DFT results

Formula & Symmetry & Method & Theoretical band gap [eV] & experiment \\
\hline
La2SnTe & C2/c & r²SCAN+rVV10 & 0.00 & - \\
orthorhombic perovskite barium titanate & - & hybrid DFT (HSE06) & 3.76 & BaTiO3 (perovskite): band gap = 3.2 eV (approximate, undoped) \\
tetragonal SrPd$_{2}$Zn$_{9}$ & I4$_{1}$/amd & DFT (r2SCAN) & 0.00 & - \\
hexagonal NaNi$_{6}$Ge$_{4}$ & P$\bar{6}$m2 & DFT (r2SCAN) & 0.00 & - \\
rhombohedral CuGePSe & R3m & hybrid DFT (HSE06) & 0.00 & - \\
BaCrP2O7 & P-1 & r²SCAN+U & 2.84 & - \\
low-temperature monoclinic barium bismuthate & P2$_{1}$/c & hybrid DFT (HSE06) & 0.96 & - \\
Cd2SiO4 & Pnma & hybrid DFT (HSE06) & 3.45 & - \\